{"formula": "V12AuAl3", "sg": "Pmmm", "xc": "r²SCAN", "computed VBM–CBM gap [eV]": 0.0}
{"formula": "Ca4PtCu3", "sg": "Pmm2", "xc": "r²SCAN", "electronic density of states at the Fermi level N(E_F) [per eV per atom]": 0.39}
{"formula": "YNi4As", "sg": "Cmmm", "xc": "r²SCAN", "occupation n_4d per Y atom": 2.3, "DOS-weighted average of E − E_F over occupied Y 4d states [eV]": -2.92, "occupation n_3d per Ni atom": 8.9, "DOS-weighted average of E − E_F over occupied Ni 3d states [eV]": -1.99, "occupation n_4s per As atom": 1.6, "DOS-weighted average of E − E_F over occupied As 4s states [eV]": -12.80}
{"formula": "NaLiAlF5", "sg": "C2/c", "xc": "r²SCAN+SOC", "spin-orbit-induced spin splitting in the valence band [meV]": 0.00, "coefficient α of the SOC-induced valence-band spin splitting [eV Å]": 0.00, "conduction-band spin splitting [meV]": 0.00, "spin-splitting parameter α of the conduction band [eV Å]": 0.00}
{"formula": "SnSbSe3", "sg": "R3m", "xc": "r²SCAN+rVV10", "average Bader volume per Sn atom [Å³]": 20.5, "average Bader volume per Sb atom [Å³]": 22.2, "average Bader volume per Se atom [Å³]": 29.7}
{"formula": "CsGdHgTe3", "sg": "Cmcm", "xc": "r²SCAN+rVV10", "magnitude of e²qQ/h at the Gd site [MHz]": 215, "position of the highest-frequency peak in the gadolinium NQR spectrum [MHz]": 109}
{"formula": "Sr2ZnSb2", "sg": "Cmc2_1", "xc": "r²SCAN+rVV10", "hydrostatic pressure coefficient of the energy gap [meV/GPa]": -42.8, "computed V(dE_g/dV) [eV]": 1.54, "computed hydrostatic deformation potential of the lowest direct gap (dE/d ln V) [eV]": -1.44, "bulk modulus [GPa]": 36.0}
{"formula": "C14H12O8SZn", "sg": "P2/c", "xc": "HSE", "computed VBM–CBM gap [eV]": 4.4}
{"formula": "Mn2C", "sg": "Pbcn", "xc": "r²SCAN", "average partial charge on manganese by Bader partitioning [e]": 0.77, "average partial charge on carbon by Bader partitioning [e]": -1.53}
{"formula": "Y2FeIr3", "sg": "R-3m", "xc": "r²SCAN+SOC", "Fe orbital magnetic moment (spin quantization axis along [0.50 1 −0.20]) [μ_B]": 0.106, "Ir orbital magnetic moment (spin quantization axis along [0.50 1 −0.20]) [μ_B]": 0.018, "orbital moment μ_L of Fe for spins parallel to the a axis [μ_B]": 0.103, "orbital moment μ_L of Ir for spins parallel to the a axis [μ_B]": 0.029}
{"formula": "La4CoRu", "sg": "P2_1/c", "xc": "r²SCAN", "absorption cross section per unit volume of a small sphere in water from 400 to 700 nm [μm²/μm³]": 15, "absorption cross section per unit volume of a small sphere in water from 700 to 1350 nm [μm²/μm³]": 3.9}
{"formula": "Rb2HoTmSe4", "sg": "P2/m", "xc": "r²SCAN+rVV10 shifted to the HSE06 gap", "remark": "4f levels left out", "computed energy difference ΔE (absorption onset minus band gap) [eV]": 0.82, "energy at which direct absorption first reaches 10 per micrometre [eV]": 3.62, "direct absorption coefficient at 589 nm [per μm]": 0.00, "ideal solar cell efficiency η (thickness L = 0.5 μm, direct absorption) [%]": 0.9}
{"formula": "Hf3Au4Ge2", "sg": "P-62m", "xc": "r²SCAN", "distance between the nearest gold and germanium atoms [Å]": 2.55, "shortest Au–Au bond length [Å]": 2.75, "distance between the nearest hafnium and gold atoms [Å]": 2.82}
{"formula": "CsZnRuF6", "sg": "Imma", "xc": "r²SCAN", "average Bader volume per Cs atom [Å³]": 38.1, "average Bader volume per Zn atom [Å³]": 8.4, "average Bader volume per Ru atom [Å³]": 12.4, "average Bader volume per F atom [Å³]": 14.2}
{"formula": "Y2RuIr3Si4", "sg": "P-4m2", "xc": "r²SCAN", "electronic density of states at the Fermi level N(E_F) [per eV per atom]": 0.43}
{"formula": "cadmium(II) chromate", "sg": "C2/m", "xc": "r²SCAN", "electron band mass [m_e]": 3.70}